First-principles data

Q: What does r²SCAN give for Sc3Mg4Al (Immm)?
A: The net magnetic moment is 0.00 μB/atom.

Q: What does r²SCAN give for Mg3CdO4 (Cm)?
A: The lattice thermal conductivity along a at 300 K by the Boltzmann equation in r2SCAN is 19.03 W/(m K), the lattice thermal conductivity along b at 300 K by the Boltzmann equation in r2SCAN is 28.37 W/(m K), the lattice thermal conductivity along c at 300 K by the Boltzmann equation in r2SCAN is 18.28 W/(m K), the free path beyond which half of the heat is carried at 300 K by the Boltzmann equation in r2SCAN is 27.8 nm, the mean lattice thermal conductivity with one isotope of each element at 300 K by the Boltzmann equation in r2SCAN is 23.07 W/(m K) and the share of the heat-carrying phonons' scattering that is by four-phonon collisions in r2SCAN at 300 K is 6.73 %.

Q: What does r²SCAN+U, with HSE06's ε∞ give for Ba3Fe3SbSi2O14 (P321)?
A: The highest vibration at Γ, with the longitudinal shift is 1011 cm⁻¹.

Q: What does linear response in r²SCAN give for Nb4GaB (Cmcm) (spin-orbit: if heavy)?
A: The electron-phonon coupling λ is 0.452.